At the HSEsol level, S substituting for B in NiB (space group Cmcm) (1 in 12) shows a mean density of states in a window of roughly ±0.4 eV centred on EF of 0.238 states/eV per atom.
According to SG4, the (11-20) surface plane of Li2SrSe2 (space group P-3m1) (12.9 Å film) has a conduction band minimum below the vacuum level of 1.9 eV.
According to DFT-r2SCAN, the (100) surface plane of K2MnI5 (space group I4mm) (4.2 Å film) has a magnetic moment of 0.5 μB/atom.
At the DFT-r2SCAN level, the (110) surface plane of ZrAu2 (space group I4/mmm) (12.5 Å film) shows a surface energy γ of 1.2 J/m2.
According to DFT-PBEsol, the (010) surface plane of TiCoAs (space group Pnma) (5.5 Å film) has a surface energy γ of 2.5 J/m2.
At the DFT-PBEsol level, the (101) surface plane of Sc4Rh5In (space group P4/mmm) (12.6 Å film) shows a WF of 3.5 eV.
At the DFT-PBEsol level, Ca4AsP7 (space group Cm) shows a volume per atom of 20 Å3/atom.
At the mBEEF level, vanadium on the Cu site in 3R-LaCuO2 (1 in 8) shows a calculated max. energy gap near EF of 0.808 eV and a calculated gap between the highest occupied and lowest unoccupied levels of 0.808 eV.